Calculated properties

Within HSE06 on r2SCAN geometries, an O atom (bonded to 2 In, 1 Ga and 1 Zn; 3.08 Å from the defect) at an O vacancy (charge 0; the missing O was bonded to 1 In, 1 Ga and 1 Zn; nearest metals In at 1.4 Å, Ga at 1.6 Å, Zn at 2.3 Å, Zn at 2.8 Å and Zn at 3.0 Å) in amorphous InGaZnO4 (remark: such values missed their lab check; a learned potential made the glass) is found to have a quadrupole coupling C_Q of ¹⁷O of 3.04 MHz.